Calculated properties

r2SCAN gives a (110) slab of ZnInSn [#216] (4.6 Å film) a workfunction of 4.20 eV.
rMS-RPBEl predicts that a (110) slab of FePd2Au [#123] (7.8 Å film) has a workfunction of 4.72 eV.
LDA+U predicts that a (100) slab of TmCo2Ge2 [#139] (3.9 Å film) (remark: doubtful) has a workfunction of 4.46 eV.
BEEF-vdW predicts that the (100) surface of SrAg5In [I-4m2] (7.2 Å film) has a workfunction of 4.12 eV.
PBEsol predicts that a (100) slab of La3Mn2N5 [#71] (7.2 Å film) (remark: not the ground state) has a workfunction of 2.83 eV.
r2SCAN gives the (10-10) surface of Sc3Ru2IrAl3 [P-62m] (5.9 Å film) a workfunction of 3.74 eV.
PBEsol gives a (110) slab of MgSc3In2 [#123] (10.0 Å film) a workfunction of 4.08 eV.
HISS predicts that a (110) slab of Ti4CO [#109] (7.4 Å film) has a workfunction of 3.13 eV.
HSE06 gives a slab cut parallel to the (0001) plane of Ba (about 14 Å thick, with Eu for the outermost Ba) (remark: doubtful: this k-mesh is coarse for a metal) a workfunction of 2.56 eV.
HSE03 predicts that a (001) slab of ZrMoSi [#62] (12.3 Å film) has a workfunction of 4.13 eV.
LDA gives the (001) surface of Rh4Ni [Immm] (19.7 Å film) a workfunction of 5.15 eV.
r²SCAN+D3(BJ)-ATM predicts that a (100) slab of TiV5 [#65] (10.8 Å film) has a workfunction of 4.82 eV.
HSE06 predicts that the (100) surface of ZrV2B2 [I4/mmm] (10.2 Å film) has a workfunction of 4.32 eV.
HSE06 gives a (10-10) slab of Y3PtIn5 [#189] (12.8 Å film) a workfunction of 3.69 eV.
r2SCAN gives a (100) slab of Ta4Mo [#87] (18.2 Å film) a workfunction of 4.02 eV.
BEEF-vdW gives the (100) surface of PbTe2 [Pnnm] (9.2 Å film) a workfunction of 4.49 eV.
r2SCAN gives a (100) slab of InCu3Au4Sn4 [#12] (19.9 Å film) a workfunction of 4.54 eV.
r²SCAN+D3(BJ)-ATM gives a (11-20) slab of AgCu3 [#166] (5.3 Å film) a workfunction of 4.31 eV.
LDA predicts that the (001) surface of Y4Ga2N [I4/mmm] (7.4 Å film) has a workfunction of 2.99 eV.
PBEsol gives a (001) slab of Au4Cu [#139] (9.7 Å film) a workfunction of 5.23 eV.
PBEsol predicts that a (100) slab of Y2Au2Pb [#136] (4.0 Å film) has a workfunction of 3.87 eV.
LDA predicts that a (010) slab of Ca3Mg2In3 [#71] (4.9 Å film) has a workfunction of 1.95 eV.
HSE06 predicts that the (101) surface of Sc2BiO2 [I4/mmm] (7.0 Å film) (remark: doubtful: the k-mesh, or the interpolation on it, may be too coarse) has a workfunction of 2.98 eV.
PBEsol predicts that a (11-20) slab of Ni2AgIn2 [#164] (8.6 Å film) has a workfunction of 4.53 eV.
r2SCAN predicts that the (101) surface of Sr4SnP [P4/mmm] (17.4 Å film) has a workfunction of 1.98 eV.
r²SCAN-L predicts that a (001) slab of ZrNbNiSi2 [#12] (8.2 Å film) has a workfunction of 3.36 eV.
r2SCAN gives the (010) surface of Pt3SSe3Te2 [Cm] (7.8 Å film) a workfunction of 5.18 eV.
GAM gives a slab cut parallel to the (110) plane of ZrTaRu (about 11 Å thick) a workfunction of 3.88 eV.
HSE06 predicts that a (100) slab of Pd3InSn2 [#63] (12.2 Å film) has a workfunction of 4.51 eV.
r2SCAN gives the (010) surface of NbCuSn [Pnma] (5.8 Å film) a workfunction of 4.63 eV.
r2SCAN predicts that a (110) slab of PtAg5 [#123] (4.0 Å film) has a workfunction of 4.64 eV.
PBEsol gives a (110) slab of La2BiTe [#141] (9.2 Å film) a workfunction of 3.22 eV.